First-principles data

monoclinic NiSrSi2O6 [C2/c, No. 15] / r²SCAN+U / root-mean-square displacement of Sr along one axis at 0 K 0.040 Å / root-mean-square displacement of Ni along one axis at 0 K 0.039 Å / root-mean-square displacement of Si along one axis at 0 K 0.040 Å / root-mean-square displacement of O along one axis at 0 K 0.054 Å
hexagonal CrN [P6_3/mmc, No. 194] / r²SCAN / vibrational Helmholtz energy A_vib at 50 K 79 meV atom⁻¹ / vibrational Helmholtz energy A_vib at 100 K 78 meV atom⁻¹ / vibrational Helmholtz energy A_vib at 200 K 74 meV atom⁻¹ / vibrational Helmholtz energy A_vib at 298 K 63 meV atom⁻¹ / vibrational Helmholtz energy A_vib at 600 K -4 meV atom⁻¹ / vibrational Helmholtz energy A_vib at 1000 K -146 meV atom⁻¹
orthorhombic AlPS4 [P222, No. 16] / r²SCAN+rVV10 and r²SCAN / frequency of the strongest IR mode 450 cm⁻¹ / intensity of the strongest IR band 743 km/mol / total infrared intensity 1971 km/mol / max. polar LO freq. 604 cm⁻¹
podlesnoite (BaCa2C2O6F2) / r²SCAN / low-frequency dielectric constant 8.0